Calculated properties

Q: What does GGA-PBE give for the (11-20) facet of Zr2CSe (space group R-3m, no. 166) (6.9 Å thick layer)?
A: The WF is 3.42 eV.

Task: estimate the GGA-PBE result for the (110) facet of rock-salt TiN (space group Fm-3m, no. 225) (10.5 Å thick layer).
Answer: WF 3.15 eV
When TiN (Fm-3m) is measured, the work function is 4.7 eV.

Q: What does GGA-PBEsol give for the (100) facet of PdNiGe (palladium nickel germanide) (space group P4/nmm, no. 129) (7.2 Å thick layer)?
A: The WF is 4.71 eV.

Q: What does LDA give for the (111) facet of fluorite-type NiSi2 (9.3 Å thick layer)?
A: The WF is 4.68 eV.
Experimentally, NiSi2 (Fm-3m) has a work function of 5.03 eV.